Relaxed structures from a DFT study of these cases, among others:
- the reaction Ga(NMe2)2* + F* + HNMe2(g) → Ga(NMe2)3* + HF(g) at a top Ga atom (originally bonded to 6 F) on GaF3(01-12) at its sixfold site
- the reaction Ga(NMe2)3* → Ga vacancy + Ga(NMe2)3(g) at a top Ga atom (originally bonded to 6 F) on GaF3(01-12) at its sixfold site
- the reaction Ga* + 3 F* → Ga vacancy + GaF3(g) at a top Ga atom (originally bonded to 6 F) on GaF3(01-12) at its sixfold site
- the reaction Ga* + 3 F* + 3 HNMe2(g) → Ga vacancy + Ga(NMe2)3(g) + 3 HF(g) at a top Ga atom (originally bonded to 6 F) on GaF3(01-12) at its sixfold site
- the vacancy left by removing a top Ga atom (originally bonded to 6 F) and 3 F on GaF3(01-12) at its sixfold site
- the etch reaction GaF3(s) + 3 HNMe2(g) → Ga(NMe2)3(g) + 3 HF(g) of bulk GaF3 (R-3c)
- gaseous Ga(NMe2)3
- the reaction Ga(NMe2)2* + F* + Ga(NMe2)3(g) → Ga(NMe2)3* + GaF(NMe2)2(g) at a top Ga atom (originally bonded to 6 F) on GaF3(01-12) at its sixfold site

They can include metastable forms and reference structures, such as a clean host or a free molecule. Learned potentials proposed many of the starting structures, and made any amorphous part.

A slab (C6F141Ga48H18N3), relaxed in r2SCAN+rVV10 with the first 56 atoms held:
216
Lattice="14.2072 0 0 0.9766 14.1736 0 0 0 30" pbc="T T F"
F 6.819 0.623 6
F 13.922 0.623 6
F 3.511 4.167 6.001
F 10.614 4.166 6
F 7.306 7.71 6
F 14.411 7.71 6
F 3.999 11.253 6
F 11.103 11.253 6
F 2.131 0.551 7.268
F 9.235 0.551 7.268
F 4.355 1.89 7.332
F 11.459 1.89 7.331
F 5.927 4.095 7.269
F 13.031 4.095 7.268
F 1.047 5.433 7.332
F 8.151 5.433 7.331
F 2.62 7.638 7.269
F 9.723 7.638 7.268
F 4.843 8.977 7.332
F 11.947 8.977 7.331
F 6.415 11.182 7.269
F 13.519 11.181 7.269
F 1.536 12.52 7.332
F 8.639 12.52 7.331
Ga 0.254 0.226 7.605
Ga 7.357 0.226 7.605
Ga 4.05 3.77 7.606
Ga 11.153 3.77 7.605
Ga 0.742 7.313 7.606
Ga 7.846 7.313 7.605
Ga 4.538 10.857 7.606
Ga 11.642 10.857 7.605
Ga 3.792 0.278 8.02
Ga 10.896 0.278 8.02
Ga 0.484 3.821 8.02
Ga 7.588 3.821 8.02
Ga 4.28 7.365 8.02
Ga 11.384 7.365 8.02
Ga 0.973 10.908 8.02
Ga 8.076 10.908 8.02
F 7.137 2.047 8.249
F 14.241 2.047 8.249
F 2.252 3.317 8.225
F 9.355 3.317 8.225
F 3.829 5.591 8.25
F 10.933 5.591 8.249
F 6.048 6.86 8.226
F 13.151 6.86 8.225
F 7.626 9.134 8.249
F 14.729 9.134 8.25
F 2.74 10.403 8.226
F 9.844 10.403 8.225
F 4.318 12.678 8.249
F 11.421 12.678 8.249
F 6.536 13.947 8.225
F 13.639 13.947 8.225
F 4.55 3.437 9.489
F 11.693 3.434 9.45
F 1.258 6.994 9.457
F 8.385 6.977 9.457
F 12.164 10.537 9.463
F 5.041 10.565 9.486
F 1.756 14.088 9.469
F 8.867 14.065 9.454
F 3.422 0.852 9.726
F 10.519 0.888 9.708
F 7.205 4.425 9.705
F 14.319 4.439 9.701
F 3.936 7.924 9.734
F 10.992 7.979 9.701
F 7.704 11.512 9.709
F 14.816 11.529 9.706
F 8.129 2.232 10.849
F 9.574 4.421 10.818
F 4.81 5.743 10.847
F 6.278 7.965 10.818
F 13.344 7.977 10.812
F 10.051 11.518 10.843
F 5.766 0.867 10.857
F 12.871 0.909 10.861
F 1.008 2.26 10.855
F 2.485 4.439 10.931
F 11.902 5.795 10.852
F 8.621 9.318 10.884
F 1.49 9.357 10.86
F 2.957 11.548 10.922
F 12.394 12.887 10.87
F 5.289 12.859 10.969
Ga 0.473 0.486 11.217
Ga 7.574 0.458 11.191
Ga 11.374 4.016 11.183
Ga 8.042 7.546 11.202
Ga 0.954 7.575 11.206
Ga 11.851 11.106 11.21
Ga 4.295 4.016 11.271
Ga 4.75 11.066 11.276
Ga 7.836 4.009 11.45
Ga 4.026 0.473 11.501
Ga 11.133 0.484 11.472
Ga 0.719 4.042 11.456
Ga 11.615 7.573 11.459
Ga 1.201 11.123 11.48
Ga 8.31 11.092 11.47
Ga 4.532 7.52 11.551
F 9.322 0.068 11.83
F 10.84 2.314 11.837
F 6.055 3.563 11.844
F 13.11 3.613 11.819
F 7.569 5.824 11.848
F 14.598 5.858 11.814
F 2.669 7.147 11.824
F 9.805 7.152 11.825
F 4.217 9.372 11.842
F 11.329 9.397 11.846
F 6.52 10.65 11.819
F 13.59 10.708 11.818
F 8.037 12.928 11.838
F 0.898 12.962 11.827
F 2.213 0.091 11.87
F 3.755 2.303 11.873
F 14.684 8.234 12.935
F 0.106 1.148 12.988
F 7.192 1.112 12.956
F 10.99 4.67 12.952
F 7.666 8.155 13.008
F 11.452 11.756 12.977
F 4.043 4.622 13.115
F 4.436 11.618 13.1
F 11.68 0.139 13.232
F 1.244 3.668 13.195
F 8.44 3.654 13.197
F 5.12 7.116 13.165
F 12.16 7.219 13.22
F 8.872 10.734 13.217
F 1.688 10.803 13.241
F 4.554 0.168 13.281
F 6.786 11.731 14.334
F 9.597 1.041 14.409
F 12.012 2.448 14.43
F 13.411 4.623 14.418
F 1.501 6.043 14.393
F 10.099 8.105 14.413
F 13.795 11.739 14.405
F 1.978 13.138 14.445
F 9.184 13.054 14.44
F 6.421 4.643 14.469
F 8.742 5.962 14.506
F 2.85 8.318 14.508
F 12.398 9.559 14.526
Ga 7.805 0.659 14.603
F 2.497 1.041 14.615
F 4.962 2.447 14.552
Ga 11.632 4.24 14.593
Ga 8.306 7.793 14.65
Ga 1.157 7.912 14.606
Ga 0.667 0.752 14.68
Ga 12.016 11.372 14.67
Ga 4.582 4.235 14.832
Ga 4.978 11.313 14.838
Ga 8.177 4.19 15.03
Ga 0.999 4.29 15.009
Ga 8.498 11.311 15.046
Ga 4.327 0.684 15.135
Ga 11.391 0.697 15.075
Ga 11.898 7.769 15.066
Ga 1.389 11.367 15.092
F 2.799 3.773 15.236
F 7.66 2.362 15.35
F 10.007 3.732 15.333
F 6.203 0.245 15.395
F 13.227 0.312 15.413
F 0.492 2.437 15.413
F 11.445 5.881 15.408
F 13.737 7.372 15.355
F 8.164 9.447 15.425
F 0.808 9.579 15.429
F 10.386 10.923 15.387
F 3.206 11.025 15.41
H 4.26 7.053 15.472
F 5.492 9.79 15.512
F 4.865 13.041 15.524
F 11.874 13.051 15.458
F 6.926 7.199 15.737
H 2.878 6.248 16.272
C 3.933 6.503 16.353
N 4.722 5.236 16.51
F 10.975 1.332 16.657
F 0.761 4.822 16.67
F 11.427 8.179 16.703
F 8.158 11.868 16.668
F 0.969 11.996 16.673
F 4.128 1.316 16.766
N 7.92 4.668 16.949
H 9.446 6.181 16.936
Ga 6.457 5.955 17.109
H 4.065 7.124 17.244
H 6.727 2.959 17.443
H 3.062 4.386 17.54
C 9.126 5.331 17.536
H 6.157 8.781 17.497
H 9.947 4.617 17.588
H 4.56 3.463 17.709
C 4.142 4.468 17.661
H 8.458 2.778 17.766
C 7.618 3.474 17.796
H 8.893 5.686 18.54
C 6.229 8.432 18.526
H 4.346 5.014 18.587
N 6.406 6.989 18.592
H 7.469 3.791 18.83
H 7.075 8.951 18.996
H 5.315 8.743 19.051
C 6.492 6.489 19.946
H 6.592 5.402 19.97
H 5.595 6.745 20.527
H 7.355 6.914 20.479

A slab (C6F141Ga48H18N3), relaxed in r2SCAN+rVV10 with the first 56 atoms held:
216
Lattice="14.2072 0 0 0.9766 14.1736 0 0 0 30" pbc="T T F"
F 6.819 0.623 6
F 13.922 0.623 6
F 3.511 4.167 6.001
F 10.614 4.166 6
F 7.306 7.71 6
F 14.411 7.71 6
F 3.999 11.253 6
F 11.103 11.253 6
F 2.131 0.551 7.268
F 9.235 0.551 7.268
F 4.355 1.89 7.332
F 11.459 1.89 7.331
F 5.927 4.095 7.269
F 13.031 4.095 7.268
F 1.047 5.433 7.332
F 8.151 5.433 7.331
F 2.62 7.638 7.269
F 9.723 7.638 7.268
F 4.843 8.977 7.332
F 11.947 8.977 7.331
F 6.415 11.182 7.269
F 13.519 11.181 7.269
F 1.536 12.52 7.332
F 8.639 12.52 7.331
Ga 0.254 0.226 7.605
Ga 7.357 0.226 7.605
Ga 4.05 3.77 7.606
Ga 11.153 3.77 7.605
Ga 0.742 7.313 7.606
Ga 7.846 7.313 7.605
Ga 4.538 10.857 7.606
Ga 11.642 10.857 7.605
Ga 3.792 0.278 8.02
Ga 10.896 0.278 8.02
Ga 0.484 3.821 8.02
Ga 7.588 3.821 8.02
Ga 4.28 7.365 8.02
Ga 11.384 7.365 8.02
Ga 0.973 10.908 8.02
Ga 8.076 10.908 8.02
F 7.137 2.047 8.249
F 14.241 2.047 8.249
F 2.252 3.317 8.225
F 9.355 3.317 8.225
F 3.829 5.591 8.25
F 10.933 5.591 8.249
F 6.048 6.86 8.226
F 13.151 6.86 8.225
F 7.626 9.134 8.249
F 14.729 9.134 8.25
F 2.74 10.403 8.226
F 9.844 10.403 8.225
F 4.318 12.678 8.249
F 11.421 12.678 8.249
F 6.536 13.947 8.225
F 13.639 13.947 8.225
F 4.549 3.435 9.489
F 11.692 3.434 9.451
F 1.258 6.994 9.458
F 8.388 6.975 9.452
F 12.166 10.538 9.463
F 5.039 10.568 9.489
F 1.756 14.088 9.469
F 8.865 14.067 9.456
F 3.423 0.849 9.728
F 10.519 0.888 9.708
F 7.204 4.423 9.705
F 14.32 4.438 9.701
F 3.934 7.922 9.734
F 10.995 7.981 9.701
F 7.704 11.516 9.707
F 14.82 11.53 9.707
F 9.573 4.421 10.819
F 4.81 5.74 10.844
F 6.277 7.962 10.809
F 13.347 7.978 10.815
F 10.053 11.521 10.838
F 5.765 0.868 10.861
F 12.871 0.909 10.861
F 8.127 2.233 10.853
F 1.008 2.26 10.856
F 2.485 4.439 10.931
F 11.903 5.796 10.851
F 8.626 9.32 10.874
F 1.491 9.357 10.86
F 2.96 11.548 10.933
F 12.395 12.888 10.87
F 5.288 12.856 10.983
Ga 0.472 0.486 11.217
Ga 7.573 0.459 11.196
Ga 11.373 4.017 11.183
Ga 8.044 7.548 11.193
Ga 0.956 7.575 11.207
Ga 11.851 11.108 11.209
Ga 4.294 4.014 11.27
Ga 4.752 11.062 11.285
Ga 4.025 0.473 11.504
Ga 11.132 0.484 11.472
Ga 0.718 4.041 11.456
Ga 7.834 4.01 11.452
Ga 4.534 7.516 11.548
Ga 11.616 7.574 11.458
Ga 1.202 11.122 11.481
Ga 8.313 11.093 11.467
F 9.322 0.068 11.831
F 10.84 2.314 11.837
F 6.052 3.565 11.846
F 13.109 3.614 11.82
F 7.569 5.827 11.844
F 14.599 5.858 11.815
F 2.67 7.146 11.827
F 9.806 7.152 11.82
F 4.218 9.366 11.841
F 11.33 9.398 11.846
F 6.525 10.644 11.815
F 13.59 10.708 11.817
F 8.036 12.929 11.838
F 0.898 12.962 11.828
F 2.212 0.092 11.871
F 3.753 2.303 11.875
F 14.692 8.235 12.938
F 0.103 1.149 12.988
F 7.191 1.114 12.963
F 10.988 4.671 12.951
F 7.666 8.168 12.989
F 11.452 11.757 12.975
F 4.039 4.624 13.114
F 4.448 11.589 13.12
F 11.675 0.141 13.234
F 1.243 3.666 13.197
F 8.43 3.65 13.201
F 5.119 7.115 13.165
F 12.167 7.221 13.217
F 8.878 10.744 13.213
F 1.685 10.802 13.242
F 4.557 0.173 13.283
F 6.783 11.715 14.335
F 9.592 1.047 14.415
F 12.009 2.449 14.428
F 13.407 4.619 14.421
F 1.492 6.042 14.393
F 10.104 8.109 14.393
F 13.793 11.743 14.401
F 6.413 4.65 14.465
F 8.755 5.96 14.474
F 2.854 8.299 14.544
F 12.398 9.562 14.533
F 1.979 13.14 14.451
F 9.173 13.064 14.451
Ga 7.799 0.671 14.616
F 2.494 1.049 14.6
F 4.956 2.454 14.58
Ga 11.626 4.24 14.593
Ga 8.311 7.79 14.626
Ga 1.154 7.91 14.613
Ga 0.665 0.754 14.679
Ga 12.015 11.376 14.669
Ga 4.583 4.249 14.83
Ga 4.981 11.302 14.868
Ga 8.173 4.204 15.031
Ga 0.995 4.289 15.01
Ga 8.497 11.313 15.046
Ga 4.317 0.681 15.135
Ga 11.387 0.701 15.077
Ga 11.894 7.771 15.063
Ga 1.384 11.369 15.091
F 2.801 3.788 15.238
F 10.002 3.736 15.335
F 6.195 0.254 15.403
F 13.225 0.315 15.41
F 0.495 2.438 15.418
F 7.659 2.373 15.372
F 11.446 5.883 15.403
F 13.732 7.376 15.362
F 8.171 9.446 15.402
F 0.803 9.579 15.427
F 10.386 10.928 15.387
F 3.197 11.016 15.405
F 4.855 13.04 15.519
F 11.874 13.054 15.459
H 4.208 7.057 15.576
F 6.922 7.195 15.683
F 5.504 9.839 15.653
H 2.837 6.178 16.312
C 3.881 6.462 16.427
N 4.714 5.216 16.541
F 10.976 1.337 16.66
F 0.761 4.821 16.672
F 11.401 8.172 16.697
F 8.156 11.861 16.671
F 0.959 11.994 16.673
F 4.09 1.28 16.773
N 7.911 4.721 16.93
H 9.481 6.187 16.878
Ga 6.427 5.992 17.107
H 3.971 7.058 17.338
H 6.7 3.041 17.476
H 4.507 3.325 17.543
C 9.126 5.373 17.508
H 3.071 4.349 17.584
C 4.159 4.352 17.641
H 9.927 4.641 17.599
H 8.425 2.858 17.821
C 7.592 3.563 17.817
H 8.287 8.019 17.878
H 6.87 9.067 17.994
H 8.884 5.766 18.497
C 7.39 8.225 18.466
H 4.455 4.748 18.614
N 6.545 7.036 18.602
H 7.436 3.927 18.837
H 4.799 8.137 19.164
C 5.438 7.308 19.503
H 7.726 8.54 19.46
H 4.808 6.431 19.651
H 5.835 7.59 20.485

A slab (C6F141Ga48H18N3), relaxed in r2SCAN+rVV10 with the first 56 atoms held:
216
Lattice="14.2072 0 0 0.9766 14.1736 0 0 0 30" pbc="T T F"
F 6.819 0.623 6
F 13.922 0.623 6
F 3.511 4.167 6.001
F 10.614 4.166 6
F 7.306 7.71 6
F 14.411 7.71 6
F 3.999 11.253 6
F 11.103 11.253 6
F 2.131 0.551 7.268
F 9.235 0.551 7.268
F 4.355 1.89 7.332
F 11.459 1.89 7.331
F 5.927 4.095 7.269
F 13.031 4.095 7.268
F 1.047 5.433 7.332
F 8.151 5.433 7.331
F 2.62 7.638 7.269
F 9.723 7.638 7.268
F 4.843 8.977 7.332
F 11.947 8.977 7.331
F 6.415 11.182 7.269
F 13.519 11.181 7.269
F 1.536 12.52 7.332
F 8.639 12.52 7.331
Ga 0.254 0.226 7.605
Ga 7.357 0.226 7.605
Ga 4.05 3.77 7.606
Ga 11.153 3.77 7.605
Ga 0.742 7.313 7.606
Ga 7.846 7.313 7.605
Ga 4.538 10.857 7.606
Ga 11.642 10.857 7.605
Ga 3.792 0.278 8.02
Ga 10.896 0.278 8.02
Ga 0.484 3.821 8.02
Ga 7.588 3.821 8.02
Ga 4.28 7.365 8.02
Ga 11.384 7.365 8.02
Ga 0.973 10.908 8.02
Ga 8.076 10.908 8.02
F 7.137 2.047 8.249
F 14.241 2.047 8.249
F 2.252 3.317 8.225
F 9.355 3.317 8.225
F 3.829 5.591 8.25
F 10.933 5.591 8.249
F 6.048 6.86 8.226
F 13.151 6.86 8.225
F 7.626 9.134 8.249
F 14.729 9.134 8.25
F 2.74 10.403 8.226
F 9.844 10.403 8.225
F 4.318 12.678 8.249
F 11.421 12.678 8.249
F 6.536 13.947 8.225
F 13.639 13.947 8.225
F 4.536 3.425 9.479
F 11.692 3.439 9.454
F 1.256 6.99 9.452
F 8.348 7.026 9.512
F 12.183 10.547 9.465
F 5.04 10.577 9.499
F 1.75 14.078 9.474
F 8.859 14.062 9.456
F 3.41 0.823 9.732
F 10.519 0.889 9.708
F 7.204 4.428 9.694
F 14.319 4.436 9.702
F 3.954 7.935 9.731
F 11.016 7.996 9.698
F 7.702 11.496 9.715
F 14.774 11.592 9.668
F 8.13 2.214 10.82
F 9.58 4.416 10.807
F 4.81 5.735 10.812
F 13.36 8.005 10.827
F 1.476 9.366 10.79
F 10.066 11.541 10.84
F 5.752 0.857 10.858
F 12.871 0.89 10.867
F 0.998 2.253 10.874
F 2.47 4.438 10.919
F 11.936 5.799 10.851
F 6.295 7.979 10.918
F 2.968 11.555 10.908
F 12.406 12.899 10.871
F 8.629 9.317 10.96
F 5.269 12.842 11.049
Ga 0.469 0.486 11.216
Ga 7.564 0.46 11.199
Ga 11.374 4.033 11.191
Ga 0.954 7.574 11.199
Ga 11.853 11.119 11.208
Ga 4.289 4.014 11.261
Ga 8.06 7.536 11.339
Ga 4.759 11.044 11.307
Ga 7.833 3.989 11.429
Ga 1.198 11.13 11.363
Ga 4.016 0.48 11.512
Ga 11.119 0.495 11.476
Ga 0.713 4.048 11.462
Ga 4.54 7.502 11.537
Ga 11.623 7.58 11.454
Ga 8.316 11.097 11.471
F 9.318 0.068 11.837
F 10.847 2.321 11.838
F 6.046 3.518 11.787
F 13.108 3.608 11.816
F 14.591 5.869 11.825
F 9.857 7.105 11.814
F 2.658 7.155 11.802
F 4.189 9.364 11.835
F 11.343 9.418 11.838
F 13.618 10.74 11.828
F 8.019 12.938 11.822
F 2.196 0.079 11.876
F 3.724 2.301 11.855
F 7.561 5.777 11.857
F 6.521 10.658 11.857
F 0.927 12.939 11.858
F 14.769 8.278 12.947
F 7.175 1.119 12.97
F 14.266 1.097 13.005
F 10.991 4.685 12.969
F 11.553 11.812 12.988
F 8.493 3.546 13.136
F 4.003 4.604 13.075
F 1.737 10.736 13.12
F 1.215 3.652 13.202
F 5.002 7.069 13.169
F 12.203 7.256 13.206
F 7.833 8.022 13.156
F 8.943 10.875 13.197
F 4.386 11.514 13.201
F 4.534 0.2 13.294
F 11.666 0.18 13.251
F 6.42 4.556 14.23
F 6.755 11.811 14.324
F 9.555 1.096 14.409
F 13.39 4.617 14.407
F 1.556 6.041 14.356
F 12.478 9.636 14.37
F 2.414 1.017 14.507
F 11.944 2.504 14.494
F 8.713 5.893 14.46
F 10.13 8.129 14.51
F 9.159 13.127 14.49
F 4.899 2.502 14.586
Ga 11.592 4.316 14.644
Ga 1.206 7.862 14.617
F 2.866 8.386 14.634
Ga 7.751 0.724 14.651
Ga 0.61 0.803 14.707
Ga 11.997 11.377 14.695
F 1.869 13.1 14.703
Ga 4.613 4.361 14.806
Ga 1.465 11.249 14.845
F 13.876 11.771 14.793
Ga 8.128 4.186 14.901
Ga 5.018 11.395 14.934
Ga 0.998 4.309 15.012
Ga 8.293 7.721 15.005
Ga 11.911 7.857 15.027
Ga 8.486 11.358 15.024
Ga 4.266 0.776 15.128
Ga 11.323 0.752 15.079
F 2.796 3.837 15.228
F 7.994 9.577 15.179
F 13.784 7.418 15.321
F 6.134 0.317 15.425
F 13.182 0.359 15.448
F 7.654 2.409 15.429
F 9.954 3.844 15.408
F 11.513 5.98 15.432
F 6.431 7.26 15.351
F 10.384 10.912 15.399
F 11.855 13.065 15.432
F 0.482 2.464 15.462
F 0.848 9.644 15.49
F 4.778 13.117 15.513
F 3.117 11.105 15.555
H 3.88 7.061 15.99
F 5.435 10.075 15.972
N 4.857 5.249 16.496
F 7.579 4.682 16.615
F 0.664 4.887 16.636
H 2.79 5.792 16.642
F 11.769 8.526 16.646
F 10.934 1.279 16.698
C 3.776 6.253 16.713
F 8.181 11.905 16.658
F 3.869 1.281 16.755
N 8.402 7.334 16.927
H 9.717 5.662 16.957
Ga 6.589 6.347 17.028
H 5.468 3.407 17.389
H 3.72 3.694 17.44
H 7.39 9.15 17.43
C 4.698 4.168 17.52
C 9.507 6.558 17.527
H 10.409 7.165 17.591
H 9.156 9.208 17.593
H 3.877 6.641 17.726
C 8.27 8.581 17.725
H 5.1 8.492 18.371
H 4.798 4.623 18.506
H 9.219 6.26 18.539
N 6.063 6.661 18.779
H 8.185 8.316 18.781
C 5.453 7.898 19.217
H 7.143 5.005 19.502
H 6.151 8.529 19.789
C 6.705 5.942 19.857
H 4.59 7.702 19.873
H 7.509 6.522 20.344
H 5.979 5.686 20.644

A slab (C6F141Ga48H18N3), relaxed in r2SCAN+rVV10 with the first 56 atoms held:
216
Lattice="14.2072 0 0 0.9766 14.1736 0 0 0 30" pbc="T T F"
F 6.819 0.623 6
F 13.922 0.623 6
F 3.511 4.167 6.001
F 10.614 4.166 6
F 7.306 7.71 6
F 14.411 7.71 6
F 3.999 11.253 6
F 11.103 11.253 6
F 2.131 0.551 7.268
F 9.235 0.551 7.268
F 4.355 1.89 7.332
F 11.459 1.89 7.331
F 5.927 4.095 7.269
F 13.031 4.095 7.268
F 1.047 5.433 7.332
F 8.151 5.433 7.331
F 2.62 7.638 7.269
F 9.723 7.638 7.268
F 4.843 8.977 7.332
F 11.947 8.977 7.331
F 6.415 11.182 7.269
F 13.519 11.181 7.269
F 1.536 12.52 7.332
F 8.639 12.52 7.331
Ga 0.254 0.226 7.605
Ga 7.357 0.226 7.605
Ga 4.05 3.77 7.606
Ga 11.153 3.77 7.605
Ga 0.742 7.313 7.606
Ga 7.846 7.313 7.605
Ga 4.538 10.857 7.606
Ga 11.642 10.857 7.605
Ga 3.792 0.278 8.02
Ga 10.896 0.278 8.02
Ga 0.484 3.821 8.02
Ga 7.588 3.821 8.02
Ga 4.28 7.365 8.02
Ga 11.384 7.365 8.02
Ga 0.973 10.908 8.02
Ga 8.076 10.908 8.02
F 7.137 2.047 8.249
F 14.241 2.047 8.249
F 2.252 3.317 8.225
F 9.355 3.317 8.225
F 3.829 5.591 8.25
F 10.933 5.591 8.249
F 6.048 6.86 8.226
F 13.151 6.86 8.225
F 7.626 9.134 8.249
F 14.729 9.134 8.25
F 2.74 10.403 8.226
F 9.844 10.403 8.225
F 4.318 12.678 8.249
F 11.421 12.678 8.249
F 6.536 13.947 8.225
F 13.639 13.947 8.225
F 4.55 3.437 9.49
F 11.693 3.434 9.45
F 1.258 6.995 9.457
F 8.385 6.977 9.457
F 12.165 10.537 9.463
F 5.04 10.566 9.487
F 1.756 14.088 9.469
F 8.866 14.065 9.454
F 3.422 0.851 9.727
F 10.519 0.888 9.708
F 7.205 4.425 9.704
F 14.319 4.439 9.701
F 3.936 7.924 9.734
F 10.992 7.98 9.701
F 7.704 11.512 9.709
F 14.817 11.53 9.707
F 8.129 2.232 10.849
F 9.574 4.421 10.817
F 4.81 5.743 10.848
F 6.278 7.965 10.817
F 13.344 7.977 10.812
F 10.051 11.518 10.841
F 5.766 0.866 10.859
F 12.871 0.909 10.86
F 1.008 2.26 10.854
F 2.486 4.44 10.932
F 11.902 5.796 10.851
F 8.622 9.317 10.885
F 1.49 9.357 10.859
F 2.958 11.549 10.926
F 12.394 12.887 10.869
F 5.289 12.858 10.973
Ga 0.472 0.487 11.217
Ga 7.574 0.458 11.192
Ga 11.374 4.017 11.182
Ga 8.042 7.545 11.202
Ga 0.954 7.576 11.206
Ga 11.851 11.107 11.21
Ga 4.295 4.015 11.273
Ga 4.75 11.065 11.28
Ga 7.836 4.009 11.449
Ga 4.025 0.473 11.503
Ga 11.133 0.484 11.471
Ga 0.719 4.042 11.455
Ga 4.532 7.519 11.55
Ga 11.615 7.573 11.458
Ga 1.201 11.123 11.48
Ga 8.31 11.092 11.47
F 9.322 0.068 11.831
F 10.84 2.314 11.837
F 6.055 3.562 11.844
F 13.11 3.613 11.819
F 7.569 5.823 11.847
F 14.598 5.859 11.813
F 2.669 7.147 11.825
F 9.805 7.151 11.825
F 4.216 9.371 11.841
F 11.329 9.397 11.846
F 6.521 10.648 11.819
F 13.59 10.708 11.817
F 8.037 12.928 11.838
F 0.897 12.963 11.827
F 2.212 0.092 11.87
F 3.754 2.303 11.874
F 14.683 8.235 12.934
F 0.106 1.149 12.987
F 7.192 1.111 12.957
F 10.989 4.67 12.951
F 7.664 8.154 13.009
F 11.451 11.756 12.976
F 4.047 4.622 13.118
F 4.442 11.609 13.108
F 11.679 0.139 13.232
F 8.44 3.65 13.196
F 1.245 3.668 13.194
F 5.122 7.12 13.165
F 12.161 7.22 13.219
F 8.873 10.735 13.217
F 1.687 10.803 13.241
F 4.553 0.165 13.282
F 6.786 11.726 14.336
F 9.596 1.042 14.411
F 12.013 2.448 14.428
F 13.411 4.623 14.415
F 1.496 6.046 14.389
F 10.099 8.104 14.409
F 13.794 11.741 14.401
F 1.977 13.139 14.444
F 9.183 13.055 14.438
F 4.965 2.444 14.544
F 6.422 4.644 14.468
F 8.739 5.961 14.498
F 2.847 8.323 14.509
F 12.398 9.56 14.527
Ga 7.805 0.659 14.604
F 2.497 1.04 14.617
Ga 11.633 4.24 14.592
Ga 8.307 7.792 14.65
Ga 1.154 7.915 14.607
Ga 0.666 0.753 14.68
Ga 12.016 11.374 14.668
Ga 4.585 4.228 14.835
Ga 4.98 11.312 14.85
Ga 8.178 4.188 15.026
Ga 1 4.292 15.007
Ga 8.5 11.312 15.046
Ga 4.327 0.685 15.136
Ga 11.391 0.698 15.075
Ga 11.897 7.77 15.065
Ga 1.387 11.369 15.09
F 2.8 3.772 15.232
F 10.009 3.733 15.332
F 6.203 0.243 15.395
F 13.227 0.313 15.412
F 0.492 2.439 15.412
F 7.658 2.361 15.353
F 11.446 5.881 15.406
H 4.294 7.031 15.417
F 13.735 7.375 15.358
F 8.165 9.448 15.421
F 0.804 9.582 15.429
F 10.387 10.923 15.387
F 3.203 11.029 15.408
F 4.865 13.044 15.53
F 11.875 13.052 15.459
F 5.496 9.808 15.563
F 6.946 7.204 15.765
H 2.895 6.266 16.223
C 3.952 6.512 16.31
N 4.723 5.237 16.508
F 10.977 1.334 16.657
F 0.761 4.823 16.667
F 11.416 8.177 16.701
F 8.166 11.87 16.669
F 0.964 11.999 16.671
F 4.131 1.33 16.762
N 7.926 4.67 16.94
H 9.452 6.182 16.899
Ga 6.451 5.945 17.117
H 4.085 7.153 17.186
H 6.736 2.968 17.461
H 3.042 4.399 17.513
C 9.124 5.351 17.52
H 9.947 4.642 17.603
H 6.293 8.792 17.59
C 4.116 4.5 17.665
H 8.47 2.788 17.774
H 4.547 3.505 17.76
C 7.631 3.485 17.802
H 8.883 5.732 18.514
H 4.282 5.084 18.574
N 6.293 6.948 18.627
C 6.526 8.387 18.574
H 7.489 3.816 18.834
H 7.564 8.656 18.818
H 5.876 8.887 19.301
C 6.514 6.397 19.948
H 6.275 5.331 19.983
H 7.548 6.526 20.307
H 5.861 6.897 20.675
